{"formula": "alpha-Al2O3", "sg": "R-3c", "case": "Pd replacing Al, charge -1, spin 1, about C3 symmetry, nucleus: Al with 6 O at 1.89 to 1.95 Å, 2.68 Å from the atom with the most spin", "xc": "HSE06", "remark": "the isotropic part lacks core polarization", "isotropic component of the aluminum-27 hyperfine interaction [MHz]": -3.10, "²⁷Al dipolar hyperfine coupling b (A∥ = a_iso + 2b) [MHz]": 0.71}
{"formula": "wurtzite AlN", "sg": "P63mc", "case": "Hg replacing Al, charge +1, spin 1, about Cs symmetry, nucleus: Al with 4 N at 1.87 to 1.90 Å, 3.84 Å from the atom with the most spin, mean of 2 alike", "xc": "r²SCAN on HSE06 geometries", "remark": "the isotropic part lacks core polarization", "isotropic component of the aluminum-27 hyperfine interaction [MHz]": -3.11, "²⁷Al dipolar hyperfine coupling b (A∥ = a_iso + 2b) [MHz]": 0.55}